* orthorhombic BaI2 (space group No. 62): r²SCAN theoretical band-gap energy 3.82 eV